Computed values

[SG4] CaInF6, (001) film, about 13 Å thick: mean density of states in a window of roughly ±0.2 eV centred on EF = 1.997 states/eV per atom